r²SCAN predicts that ScFeRh4Ga2 (P4/mmm) has a mean net atomic charge of Sc from Bader analysis of 1.57 e, a mean net atomic charge of Fe from Bader analysis of 0.73 e, a mean net atomic charge of Rh from Bader analysis of -0.79 e and a mean net atomic charge of Ga from Bader analysis of 0.44 e. r²SCAN predicts that Ir2Cu3 (R-3m) has a mean net atomic charge of Ir from Bader analysis of -0.13 e and a mean net atomic charge of Cu from Bader analysis of 0.09 e. r²SCAN+rVV10 gives CsRbGa2I8 (R-3) a mean net atomic charge of Cs from Bader analysis of 0.85 e, a mean net atomic charge of Rb from Bader analysis of 0.84 e, a mean net atomic charge of Ga from Bader analysis of 1.06 e and a mean net atomic charge of I from Bader analysis of -0.48 e. r²SCAN gives Pd2NiGa (Fm-3m) a mean net atomic charge of Pd from Bader analysis of -0.42 e, a mean net atomic charge of Ni from Bader analysis of 0.19 e and a mean net atomic charge of Ga from Bader analysis of 0.65 e. r²SCAN+U gives CsSr2UO5 (Immm) a mean net atomic charge of Cs from Bader analysis of 0.81 e, a mean net atomic charge of Sr from Bader analysis of 1.60 e, a mean net atomic charge of U from Bader analysis of 2.73 e and a mean net atomic charge of O from Bader analysis of -1.35 e. r²SCAN predicts that Sc5InGa6 (Immm) has a mean net atomic charge of Sc from Bader analysis of 1.36 e, a mean net atomic charge of In from Bader analysis of -0.28 e and a mean net atomic charge of Ga from Bader analysis of -1.09 e. r²SCAN+U predicts that MnFe(PO4)2 (P21/m) has a mean net atomic charge of Mn from Bader analysis of 1.94 e, a mean net atomic charge of Fe from Bader analysis of 2.03 e, a mean net atomic charge of P from Bader analysis of 3.88 e and a mean net atomic charge of O from Bader analysis of -1.47 e. r²SCAN predicts that Sc6HfAl (P4/mmm) has a mean net atomic charge of Sc from Bader analysis of 0.90 e, a mean net atomic charge of Hf from Bader analysis of -2.75 e and a mean net atomic charge of Al from Bader analysis of -2.18 e.